junction between Al0.625Ga0.375N and In0.0625Al0.9375N, strained to AlN (10−10)
functional: HSE06 with spin–orbit coupling
remark: this method failed a lab check: barrier for holes
valence-band offset (first layer minus the second layer): 0.213 eV

junction between In0.375Ga0.625N and Al0.5625Ga0.4375N, strained to Mg0.125Zn0.875O (0001)
functional: HSE06 with spin–orbit coupling
remark: this method failed a lab check: barrier for holes
valence-band offset (first layer minus the second layer): 0.560 eV

AlAs0.875P0.125/ZnS0.25Te0.75 on Zn0.75Cd0.25Se(110)
functional: HSE06 with spin–orbit coupling
valence-band offset (first layer minus the second layer): -0.312 eV
computed band gap of the first layer: 1.89 eV
computed band gap of the second layer: 1.88 eV

Zn0.75Mg0.25Se/In0.3125Al0.6875P on Ge(110)
functional: HSE06 with spin–orbit coupling
valence-band offset (first layer minus the second layer): -0.377 eV
computed band gap of the first layer: 2.55 eV
computed band gap of the second layer: 2.17 eV